First-principles data

DFT-PBEsol gives CsICl2 (R-3m) a static dielectric constant κ of 9.
DFT-PBEsol predicts that AgK₂OBr (P4/mmm, no. 123) has a static dielectric constant κ of 8.
DFT-r2SCAN gives 3R-GaAgO₂ (remark: doubtful) a static dielectric constant κ of 11.
DFT-PBEsol predicts that YInSc₂N₄ (P2/m, no. 10) (remark: doubtful) has a static dielectric constant κ of 53.
DFT-PBEsol gives CdBeSSe (R3m, no. 160) (remark: doubtful) a static dielectric constant κ of 11.
DFT-PBEsol predicts that LaAsO₄ (I4₁/a, no. 88) has a static dielectric constant κ of 16.
DFT-PBEsol gives CdAg₂SiS₂Se₂ (Fmm2, no. 42) (remark: doubtful) a static dielectric constant κ of 11.
DFT-r2SCAN predicts that ordered SrGaAlTe₀.₅S₃.₅ (Cm, no. 8) has a static dielectric constant κ of 9.
DFT-PBEsol predicts that TlSe-type InKS₂ (I4/mcm, no. 140) has a static dielectric constant κ of 9.
DFT-PBEsol gives LN-type TiZnO₃ a static dielectric constant κ of 37. Experiment gives TiZnO3 (ilmenite, R-3) a static permittivity of 19 (ceramic, microwave, 10 GHz).
DFT-r2SCAN predicts that AgScF₄ (P4/mmm, no. 123) has a static dielectric constant κ of 13.
DFT-r2SCAN predicts that GaAlCdSe₃Te (P1, no. 1) (biaxially strained by -1.5% in the (100) plane) has a static dielectric constant κ of 9.